First-principles data

- the reaction CH3C(O)2CHC(CH3)O* + O* → CH3C(O)2CHC(CH2)O* + OH* on Ru(10-11): optB88-vdW//rev-vdW-DF2 (remark: not checked against measurements) reaction energy (each species adsorbed separately) 0.10 eV
- dissociation step *COOH → *CO + *OH on the (111) facet of Rh: RPBE//rev-vdW-DF2 (remark: not checked against measurements) reaction energy (each species adsorbed separately) -0.34 eV
- H-terminated Si(110) except at the reaction site, reaction SiCl2(g) → SiCl2* (addition to dangling bonds; the Si atom bridges the two sites) at two bonded surface atoms (bare Ge and bare Ge), 1.25 nm² cell: HSE06-D3(BJ)//r2SCAN+rVV10 (remark: not checked against measurements) reaction energy (from the separated reactants to the product) -1.98 eV
- amorphous Al₂O₃ with 7.2 OH per 100 Å² of surface, reaction OH* + OctSH → C8H17S* + H2O (OctSH = 1-octanethiol), 2.22 nm² cell: r2SCAN+rVV10 (remark: not checked against measurements; one patch of a glass that a learned potential made; the slab has a lower form) reaction energy (from the separated reactants to the adsorbed products) -0.48 eV, reaction energy (from the separated reactants to the separated products) -0.03 eV, reaction energy (from the separated reactants to the separated products, with the surface annealed) -0.17 eV, desorption energy of the gaseous product 0.45 eV
- decomposition of surface-bound CH₃OH to surface-bound CH₃O and H on Mo(110) with 2.7 coadsorbed CH₂CHCH₂ per nm², 1.12 nm² cell: r2SCAN+rVV10//rev-vdW-DF2 (remark: not checked against measurements) reaction energy (each species adsorbed separately) -1.72 eV
- silicon (100)-(2×1) surface in which every dimer carries one NH₂ group and one hydrogen atom (NH₂ always on the same side of the row), reaction BuSH → SBu* + H* (by S-H scission, opening one of the surface's Si-Si bonds; BuSH = butanethiol), 1.18 nm² cell: HSE06-D3(BJ)//r2SCAN+rVV10 (remark: not checked against measurements) reaction energy (from the separated reactants to the adsorbed products) -0.93 eV
- the reaction CH3OH* → CH3O* + H* on Ir(111) precovered with 13.6 F per nm², 1.03 nm² cell: rev-vdW-DF2 (remark: not checked against measurements) reaction energy (each species adsorbed separately) 1.13 eV
- amorphous carbon-doped silicon oxide (SiCOH) with a methyl/Si molar ratio of one third (represented by Si₃₀C₁₀O₅₅H₃₀), reaction Si-CH3 + NH3 → Si-NH2 + CH4 of one molecule with one Si-CH3 bond, at one 1.83 Å bond picked as typical, with the attacked Si bonded to 3 O and 1 C, and the leaving C to 3 H and 1 Si at angles of 110°, 111° and 111° to the bond: r2SCAN on r2SCAN+rVV10 geometries (remark: the same calculation in r2SCAN+rVV10 missed its lab check on reaction energies; the glass is a bond-switching model) reaction energy (from the free gas and the empty glass, with the by-product removed to the gas, negative if favourable) -0.69 eV
- hydroxylated monoclinic ZrO2(-111), with 2.3 terminal OH, 2.3 bridging OH and 2.3 H2O per nm², etch step *Zr + *OH + HBr(g) → *Zr-Br + H2O(g) (HBr turning OH into H2O), 1.33 nm² cell: HSE06-D3(BJ)//r2SCAN+rVV10 (remark: not checked against measurements) reaction energy (from the separated reactants to the separated products) -0.73 eV, reaction energy (from the separated reactants to the adsorbed products, before desorption) -1.82 eV, desorption energy of the gaseous product 1.09 eV
- amorphous SiO2, reaction Si-O + HF → Si-F + H-O of one molecule with one Si-O bond, at one 1.63 Å bond picked as typical, with the attacked Si bonded to 4 O, and the leaving O to 2 Si at an angle of 126° to the bond: rev-vdW-DF2 on r2SCAN+rVV10 geometries (remark: the same calculation in r2SCAN+rVV10 missed its lab check on reaction energies; a learned potential made the glass) reaction energy (from the free gas and the empty glass, negative if favourable) 0.21 eV
- the reaction MoOCl4* + H* → MoOCl3* + HCl* on Si-terminated tetragonal MoSi2(112): rev-vdW-DF2 (remark: this method puts whole depositions too far uphill; the surface itself rearranges) reaction energy (each species adsorbed separately) 0.39 eV
- beta-Si₃N₄ (0001) surface, 6.0 NH₂/nm² + 6.0 NH/nm², reaction N-H* + N-SiH2Cl* → (N)2SiH2* + HCl (later ligand exchange; following N-H* + SiH2Cl2 → N-SiH2Cl* + HCl; the grafted Si is bonded to one NH of the surface), 1.50 nm² cell: ωB97M-V//r2SCAN+rVV10 (remark: not checked against measurements; may be largely strain; other bonds change too) reaction energy (to the separated products) 1.86 eV, reaction energy (to the adsorbed products, before desorption) 0.92 eV, desorption energy of the gaseous product 0.94 eV